First-principles data

Within r2SCAN+rVV10, a surface Rh atom (bonded to 9 Rh, and to N of the adsorbate; 0.1 Å above the adsorbate-free surface's top heavy atom) beside the adsorbed product of the step NH3 → NH2* + H* (NH3 dissociates at a bond to H) on pristine rhodium (111) substrate (coverage 1.01 per nm²) (remark: the product may have lower forms) is found to have a shortest Rh-Rh bond distance of 2.63 Å, a length of the longest rhodium–rhodium bond of 2.74 Å and a Rh–N(ads) bond length of 2.04 Å.